Computed values

the W vacancy on Si-terminated C11b WSi2(112) (as-cleaved surface cell kept, top atoms shifted to the lowest minimum found) was studied in r2SCAN + transition-state theory with r2SCAN vibrations (remark: this method missed its lab check on pure metals' adatoms; its lowest form is Si vacancy plus W vacancy plus Si adatom; a lower path may exist; may depend on the cell's size; this form of the face wouldn't be stable in equilibrium; an unusually large prefactor, for which the harmonic approximation is untested), where its log10 of the defect's own diffusion coefficient in cm²/s at 300 °C (across [11-1]) equals -38.8.